DFT results

compound; system; method; remark; result
perovskite-type BaZrO3; (110) film at -2% biaxial strain, space group Imma, pseudocubic axes a ≤ b; r²SCAN+rVV10; not checked against measurements; "cell parameter a 4.182 Å; cell parameter along the b axis 4.183 Å; length of lattice vector c 4.110 Å; cell volume per formula unit 71.85 Å³; mean bridging-anion bond angle between neighbouring octahedra 170.9 deg; maximum angular distortion of the unit cell from 90° 2.0 deg"
O vacancy with 2 N in place of 2 O beside it near the interface of amorphous HfO2 on amorphous InGa3Zn2O8; at a depth of 0.2 Å in amorphous HfO2 from interface 1; r²SCAN; "one site in one model; one charge is only metastable; the glass itself may hold the carrier; includes a wider rearrangement of the stack; a lower electronic state wasn't relaxed; the defect moves or rebonds away from this site; a nearby site is lower; a lower state of another sort isn't counted; the same calculation in HSE06 missed its lab check"; (+4/+3) charge transition level above the a-InGa3Zn2O8 VBM 0.39 eV
homogeneous gas-phase protolytic reaction between ZrF4 and N2H4 producing Zr(NH2NH)F3 and HF; -; r²SCAN-D4//ωB97X-D3(BJ); "the same calculation in ωB97M-V missed its lab check on activation energies; the saddle lies below the separated products"; activation enthalpy at 298 K relative to the separated reactants on the singlet surface 29.7 kJ/mol
oxidation of the In–As bond in the InAs cluster model InCl2(H2O)-AsH2 by Br2 in aqueous solution; 3 additional explicit water molecules, 1 M etchant, single-step oxidation; PBE0-D3(BJ)/SMD//B3LYP-D4; "this method missed its lab check; rough, as its top isn't a saddle; the metal has fewer neighbors than in many solids, so may react far more easily than its film; the metal may hold too few waters; ωB97M-V's barriers on metals are below measured ones"; "free energy of activation ΔG_act (25 °C, max. rise from reactants or any prior minimum) 8.8 kJ/mol; per-bond log10 TST rate (rate in s⁻¹) for 1 M etchant at T = 25 °C 11.3"
interstitial H at the coincidence interface of NiAl(110) with Ta-terminated WC-type TaN(0001); one solute atom per 1.51 nm², with TaN strained 1.5% and -0.6% to fit a 13:20 surface-cell match at 16.1° rotation; RPBE; "not checked against measurements; an idealized interface, with no sites tried inside the TaN"; minimum segregation energy over all sites, referenced to an interstitial site in bulk NiAl (negative = attractive) -0.85 eV
amorphous Ga2O3; Ga atom (bonded to 4 O at 1.82 to 1.90 Å) (the lower in coupling of 2 such), defect-free, melt-quenched sample 1; HSE06 on r²SCAN geometries; "such values missed their lab check; a learned potential made the glass"; ⁷¹Ga C_Q 17.0 MHz
amorphous indium gallium zinc oxide with an atomic ratio of In:Ga:Zn = 4:2:3; "Ga atom (neighbours O at 1.82, 1.83, 1.91 and 1.99 Å; nearest metal Zn at 2.89 Å; 2.32 Å from the defect) at an O vacancy (charge +2; the missing O was bonded to 2 In, 1 Ga and 1 Zn; nearest metals In at 2.0 Å, Zn at 2.3 Å, Ga at 2.3 Å, In at 2.7 Å and In at 3.4 Å)"; LAK ΔSCF on r²SCAN geometries; "not checked against measurements; a learned potential made the glass; the structure isn't a minimum in HSE06; without the cell's charged background, about 0.2 eV higher per unit of positive charge"; Ga 2p chemical shift in binding energy, referenced to the average of all Ga sites in the defect-free film 0.50 eV
Al self-diffusion along the Σ5 (001) twist grain boundary in fcc Al; -; r²SCAN; this method missed its lab check; "formation energy of an Al vacancy, E_f^vac 0.49 eV; E^f_SIA (Al) 1.19 eV"
Si at the Σ3 (112)[1-10] symmetric tilt grain boundary in fcc Rh; one solute atom per 0.71 nm²; PBEsol; only its sign in r2SCAN was checked against measurements; Δ(2γ_int) per solute atom in the Rice-Wang model, solute in the as-cleaved position (negative = embrittling) -0.33 eV
AP-stacked bilayer PtS2 along the sliding path from AbC AcB to AbC BaC; biaxial strain of +4%, stacking sequence read from the bottom up, capital letters denote anions; rev-vdW-DF2; not checked against measurements; "lattice parameter fixed to that of the isolated monolayer at the same strain 3.688 Å; electrostatic potential step change (top − bottom, in vacuum) -199.3 mV; switchable out-of-plane polarization P_2D (half the absolute change in dipole per area) 0.882 pC/m; monolayer (1L) 2D stiffness C11 75.8 N/m; monolayer (1L) 2D stiffness C12 12.5 N/m"
the aqueous cleavage of the Si-H bond of Si-H on the dimer of a nine-atom cage cut from Si(100) and capped with H (a cluster model of silicon) by HF2⁻; 3 further explicit waters, etchant at 1 mol/L, associative path; PBE0-D3(BJ)/SMD//B3LYP-D4; this method missed its lab check; "free energy of activation ΔG_act (25 °C, max. rise from reactants or any prior minimum) 107.9 kJ/mol; per-bond log10 TST rate (rate in s⁻¹) for 1 M etchant at T = 25 °C -6.1"
gas-phase reaction Rh(MeCp)(cod) → Rh(MeCp) + cod; cod: 1,5-cyclooctadiene; PBE0-D3(BJ); -; "min. d(Rh-C) to the dissociating ligand, reactant structure 2.097 Å; longest rhodium-carbon distance to the departing ligand in the reactant 2.112 Å; Wiberg-Mayer bond order to the leaving group (total) 2.03; q_Bader(LG), reactant (LG = leaving group) -0.23 e; unrelaxed electronic dissociation energy 503 kJ/mol"
WOCl4 adsorbed on Si0.5Ge0.5(100)-(2×1), with one H on each dimer atom; coverage 0.82 per nm², intact; r²SCAN+rVV10; "the gap nearly closes, so it's sensitive to the cell and method; one random arrangement of the alloy"; "shortest bond length between an W atom of the adsorbate and an H atom of the surface 2.18 Å; maximum adsorption-induced W–Cl bond length change 0.022 Å; maximum adsorption-induced W–O bond length change 0.004 Å"
bare RuAl(110); "F atom (bonded to Ta; F-Ta 1.88 Å) of intact adsorbed TaF5, coverage 1.00 per nm²"; PBEsol ΔSCF on r²SCAN+rVV10 geometries; "not checked against measurements; a charge-transfer final state, so the main line may lie higher"; core-level shift (CLS) of F 1s, after addition of the surface's pre-adsorption work function, with respect to F bonded to Ta and 1.84 Å from its heavy neighbour in the free TaF5 molecule -4.55 eV
L10 PdCd; -; LAK; not checked against measurements; "a-axis ρ₀λ figure of merit in the constant-mean-free-path approximation 14.1 ×10⁻¹⁶ Ω m²; (ρ₀λ)_c, constant mean free path 8.64 ×10⁻¹⁶ Ω m²; orientation-averaged ρ₀λ figure of merit in the constant-mean-free-path approximation 11.7 ×10⁻¹⁶ Ω m²"
unimolecular decomposition of WF4Cl(g) to WF3Cl(g) and F(g); -; PBE0-D3(BJ)//ωB97X-D3(BJ); "not checked against measurements; a ground state's spin is unsure"; BDE at 0 K 4.88 eV